NbHfLaO6 (P-31c, no. 163), +1% biaxial strain in the (0001) plane | DFT-PBEsol | strain energy 2.516 meV/atom | mean in-plane stress (negative in compression) 2.843 GPa
antifluorite Mg2Si, +2% uniaxial strain along [111] | DFT (r2SCAN) | strain energy 2.993 meV/atom | longitudinal stress in uniaxial tension (+) or compression (−) 2.237 GPa
CdAg2GeS4 (I-4, no. 82), +2.25% biaxial strain in the (001) plane, other dimensions held | MACE-MPA-0 (machine-learned potential) | strain energy 7.622 meV/atom | mean in-plane stress (negative in compression) 2.190 GPa
tetragonal BaO2 (I4/mmm, no. 139), +0.75% uniaxial strain along [110] | CHGNet 0.3.0 (machine-learned potential) | strain energy 0.300 meV/atom | longitudinal stress in uniaxial tension (+) or compression (−) 0.692 GPa
ZnO (P63mc, no. 186), +0.5% biaxial strain in the (11-20) plane | PET-MAD-S 1.6 (machine-learned potential) | strain energy 0.374 meV/atom | mean in-plane stress (negative in compression) 0.988 GPa
Sn7Se5Te2 (R-3m, no. 166), +6.75% shear strain between [11-20] and [0001] | rev-vdW-DF2 | strain energy 18.39 meV/atom | shear stress component 2.910 GPa
YHOSe (P21/m, no. 11), -4.5% biaxial strain in the (001) plane, other dimensions held | DFT (r2SCAN) | strain energy 40.96 meV/atom | mean in-plane stress (negative in compression) -9.591 GPa
Zn3Cd2S3Se2 (Imm2, no. 44), +1% biaxial strain in the (010) plane | DFT (r2SCAN) | strain energy 1.642 meV/atom | mean in-plane stress (negative in compression) 1.135 GPa
Al5C3N (P63mc, no. 186), -3% biaxial strain in the (10-10) plane | DFT-PBEsol | strain energy 24.38 meV/atom | mean in-plane stress (negative in compression) -11.93 GPa
Al2NP (Pmn21, no. 31), +3% biaxial strain in the (001) plane | TPSS | strain energy 22.48 meV/atom | mean in-plane stress (negative in compression) 7.783 GPa
RuIn3 (P42/mnm), -1% biaxial strain in the (110) plane | DFT-PBEsol | strain energy 2.510 meV/atom | mean in-plane stress (negative in compression) -1.848 GPa
Ga2Te3 (I41md), +1.5% biaxial strain in the (001) plane, other dimensions held | DFT (LDA) | strain energy 2.897 meV/atom | mean in-plane stress (negative in compression) 0.947 GPa
Te (P3121, no. 152), +4.5% shear strain between [0001] and [1-100] | PET-OMat-S (machine-learned potential) | strain energy 5.310 meV/atom | shear stress component 1.147 GPa
beta-Si3N4, +2% uniaxial strain along [0001] | SG4 | strain energy 6.144 meV/atom | longitudinal stress in uniaxial tension (+) or compression (−) 9.375 GPa
VCs2I3F (Immm, no. 71), +3% uniaxial strain along [010] | PET-OMat-S (machine-learned potential) | strain energy 3.168 meV/atom | longitudinal stress in uniaxial tension (+) or compression (−) 0.851 GPa
InScSe2 (P63/mmc, no. 194), +2% biaxial strain in the (0001) plane, other dimensions held | r2SCAN+rVV10 | strain energy 6.625 meV/atom | mean in-plane stress (negative in compression) 2.045 GPa
LaAg5Ba2Se5S (Cm, no. 8), +1% biaxial strain in the (010) plane, other dimensions held | PET-OMat-S (machine-learned potential) | strain energy 1.632 meV/atom | mean in-plane stress (negative in compression) 0.953 GPa
Pt3HfS8 (P-3m1, no. 164), +1.5% biaxial strain in the (0001) plane | rVV10 | strain energy 5.229 meV/atom | mean in-plane stress (negative in compression) 2.764 GPa
TaLuS4 (C2/c, no. 15), +1.5% uniaxial strain along [001], other dimensions held | PET-MAD-S 1.6 (machine-learned potential) | strain energy 2.358 meV/atom | longitudinal stress in uniaxial tension (+) or compression (−) 2.373 GPa
MnP-type NiSi, +2% biaxial strain in the (100) plane, other dimensions held | DFT-PBEsol | strain energy 11.66 meV/atom | mean in-plane stress (negative in compression) 7.421 GPa
HgZnSeTe (P3m1, no. 156), +1.5% biaxial strain in the (001) plane | PET-OMAD-S (machine-learned potential) | strain energy 3.474 meV/atom | mean in-plane stress (negative in compression) 1.260 GPa
CsCl-type KH, +2.4% biaxial strain in the (001) plane | DFT-PBEsol | strain energy 3.093 meV/atom | mean in-plane stress (negative in compression) 1.183 GPa
SnGeSi (P-3m1, no. 164), +3% biaxial strain in the (0001) plane | GFN1-xTB (tight binding) | strain energy 14.64 meV/atom | mean in-plane stress (negative in compression) 2.897 GPa
Ga4TeS3 (P3m1, no. 156), -2.25% biaxial strain in the (0001) plane, other dimensions held | r2SCAN+rVV10 | strain energy 11.64 meV/atom | mean in-plane stress (negative in compression) -3.632 GPa
MoSrF6 (I4/m, no. 87), -1% uniaxial strain along [110] | MACE-MPA-0 (machine-learned potential) (remark: doubtful) | strain energy 0.835 meV/atom | longitudinal stress in uniaxial tension (+) or compression (−) -1.151 GPa
CdCuAgSiTe4 (I-4, no. 82), +2% biaxial strain in the (110) plane | DFT (r2SCAN) | strain energy 5.968 meV/atom | mean in-plane stress (negative in compression) 1.593 GPa
InAl5AsSb5 (P3m1), +3% biaxial strain in the (11-20) plane | DFT-PBEsol | strain energy 17.22 meV/atom | mean in-plane stress (negative in compression) 3.085 GPa
Al4Ni2TaTi (Pmm2, no. 25), -3% uniaxial strain along [001], other dimensions held | PET-OMat-S (machine-learned potential) | strain energy 9.499 meV/atom | longitudinal stress in uniaxial tension (+) or compression (−) -7.149 GPa
C54 TiSi2, +1.6% biaxial strain in the (100) plane, other dimensions held | PET-OMat-S (machine-learned potential) | strain energy 7.755 meV/atom | mean in-plane stress (negative in compression) 5.296 GPa
ZrCaGeO5 (C2/c, no. 15), +0.8% biaxial strain in the (001) plane | DFT-PBEsol | strain energy 1.039 meV/atom | mean in-plane stress (negative in compression) 1.548 GPa
HgCdC4N4S4 (I-4), -3% uniaxial strain along [100] | DFT (LDA) | strain energy 1.246 meV/atom | longitudinal stress in uniaxial tension (+) or compression (−) -0.730 GPa
PbSnRh10 (C2/m, no. 12), -2% uniaxial strain along [100] | PET-OMat-S (machine-learned potential) | strain energy 3.618 meV/atom | longitudinal stress in uniaxial tension (+) or compression (−) -3.764 GPa